Q: What does WC give for a two-dimensional crystal of ZrTeS$_4$?
A: The ionisation energy is 6.1 eV.

Task: estimate the HSE06 result for the (001) surface of LiVSi2O6 (C2/c) (9.9 Å film).
Answer: ionisation energy 6.8 eV

Task: estimate the r²SCAN result for the (11$\bar{2}$0) surface of rhombohedral ordered Mg$_{0.4}$Hg$_{0.2}$Zn$_{0.4}$Se (R3m) (8.3 Å film).
Answer: ionisation energy 6.0 eV

Task: estimate the SG4 result for the (010) surface of orthorhombic Cs$_2$CaClI$_3$ (Immm) (12.1 Å film).
Answer: ionisation energy 5.5 eV

Q: What does GAM give for the (110) surface of orthorhombic lanthanum tantalate (7.6 Å film)?
A: The ionisation energy is 5.6 eV.

Q: What does r2SCAN+SOC give for the (100) surface of orthorhombic rhodium(III) oxide (Pbcn) (3.6 Å film)?
A: The ionisation energy is 4.5 eV.

Task: estimate the HSE12s result for the (11$\bar{2}$0) surface of rhombohedral ordered In$_{0.6}$Al$_{0.4}$P$_{0.2}$Sb$_{0.8}$ (R3m) (8.8 Å film).
Answer: ionisation energy 5.2 eV

Q: What does r²SCAN give for the (11$\bar{2}$0) surface of rhombohedral RbGdO$_2$ (R$\bar{3}$m) (3.5 Å film)?
A: The ionisation energy is 3.5 eV.

Task: estimate the r²SCAN result for the (100) surface of AgZn2GaO4 (I-42m) (4.8 Å film).
Answer: ionisation energy 6.7 eV

Q: What does r²SCAN give for the (110) surface of Si2GeSn (Fmm2) (13.0 Å film, hydrogen-capped)?
A: The ionisation energy is 4.5 eV.

Q: What does HSE06 give for the (100) surface of Al3As2Sb (Pmn21) (12.4 Å film)?
A: The ionisation energy is 5.6 eV.

Q: What does WC give for the (110) surface of tetragonal Na$_3$BrI$_2$ (I4/mmm) (15.7 Å film)?
A: The ionisation energy is 6.1 eV.

Q: What does HSEsol give for the (100) surface of tetragonal RbSrSb (P4/nmm) (11.2 Å film)?
A: The ionisation energy is 3.3 eV.

Q: What does r²SCAN give for the (110) surface of cubic NH$_4$At (P$\bar{4}$3m) (12.3 Å film)?
A: The ionisation energy is 5.1 eV.

Task: estimate the r²SCAN result for a two-dimensional crystal of SbSeCl (remark: doubtful).
Answer: ionisation energy 6.0 eV

Q: What does rev-vdW-DF2 give for a two-dimensional crystal of monoclinic Sb$_6$SeTe$_8$ (C2/m) (2 layers)?
A: The ionisation energy is 4.9 eV.

Q: What does PBEsol give for the (11$\bar{2}$0) surface of trigonal AcScTeO$_6$ (P312) (5.4 Å film)?
A: The ionisation energy is 6.6 eV.

Q: What does PBEsol give for the (001) surface of Hf3N4 (C2/m) (16.2 Å film)?
A: The ionisation energy is 5.3 eV.

Task: estimate the PBEsol result for the (11$\bar{2}$0) surface of rhombohedral ordered AlP$_{0.4}$As$_{0.2}$Sb$_{0.4}$ (R3m) (8.2 Å film).
Answer: ionisation energy 5.1 eV

Task: estimate the HISS result for a (010) film of CdGeN2 (about 14 Å thick (on the ordered crystal's own axes), with Mg for the outermost Cd).
Answer: ionisation energy 6.7 eV

Task: estimate the r2SCAN+D3(BJ) result for a two-dimensional crystal of orthorhombic Te$_2$SeO$_7$ (Pmn2$_1$) (1 layer).
Answer: ionisation energy 8.5 eV

Task: estimate the TASK result for a two-dimensional crystal of Hf$_2$TiSe$_6$.
Answer: ionisation energy 5.9 eV

Task: estimate the rVV10 result for a two-dimensional crystal of monoclinic WSSe (Pm) (2 layers) (remark: doubtful).
Answer: ionisation energy 5.2 eV

Q: What does rev-vdW-DF2 give for a two-dimensional crystal of monoclinic Ti$_2$Mo$_3$S$_{10}$ (Cm) (1 layer)?
A: The ionisation energy is 6.2 eV.

Q: What does HSE06 give for the (010) surface of InGa3PSb3 (P1) (6.4 Å film)?
A: The ionisation energy is 5.1 eV.

Task: estimate the LDA result for the (010) surface of monoclinic CaH$_2$PbO$_2$Br$_2$ (Cm) (7.8 Å film).
Answer: ionisation energy 6.2 eV

Q: What does HSE06 give for the (010) surface of monoclinic Cd$_2$ZnTe$_3$ (Cc) (13.5 Å film)?
A: The ionisation energy is 5.8 eV.

Q: What does HSE06 give for the (110) surface of cubic K$_2$YO$_6$I (Fm$\bar{3}$m) (11.6 Å film)?
A: The ionisation energy is 6.5 eV.

Q: What does HSE03 give for the (100) surface of tetragonal KCaAs (P4/nmm) (12.7 Å film)?
A: The ionisation energy is 3.7 eV.

Q: What does r²SCAN give for the (001) surface of monoclinic potassium tetrachloroferrate(III) (P2$_1$/c) (4.9 Å film)?
A: The ionisation energy is 7.6 eV.

Task: estimate the sX-LDA result for the (11-20) surface of Ca3SeC3 (P-6m2) (4.0 Å film).
Answer: ionisation energy 3.3 eV

Task: estimate the WC result for the (100) surface of monoclinic K$_2$MgGeS$_4$ (C2) (3.5 Å film).
Answer: ionisation energy 5.3 eV